The recoil ejection of SiH3 from the surface of Si(110):H (one H per top Si atom) plus 9.6 nm⁻² of extra H (kick along the outward normal to the group SiH3 as a whole, which has 1 Si-Si bond to the surface and whose Si lies 2.44 Å below the highest atom, 1.25 nm² cell at 0 K, one trajectory after a recoil of 8.292 eV) was studied in r2SCAN molecular dynamics, where its kinetic energy of the SiH3 along the normal (at 118.01 fs) equals 2.14 eV and its kinetic energy of the SiH3 along the normal (at 131.8 fs) equals 1.90 eV.